## ZrSi2–Ge(001) interface
r2SCAN results
specific interface energy γi: 0.723 J/m2